Computed values

CaCu$_{3}$ (No. 166), (11$\bar{2}$0)-oriented surface, 4.1 Å thick layer | PET-MAD-S 1.6 (machine-learned potential) | surface energy γ: 1.26 J/m^2
BaThP2O8 (C2/c), neutral Th-on-Ba antisite, 48-atom cell | optB86b-vdW | net magnetic moment of the simulation cell (spin only): 2 Bohr magnetons | maximum local spin moment: 1.017 Bohr magnetons
Sr5Al6 (P-6m2), neutral Sr vacancy (5-fold site), 33-atom cell, Al-rich | r²SCAN+SOC (remark: doubtful: it includes the strain energy of another functional's geometry) | formation enthalpy: 1.78 eV
AsO$_{8}$ScVY (No. 119) | GGA-PBEsol | heat of formation: -2.64 eV atom⁻¹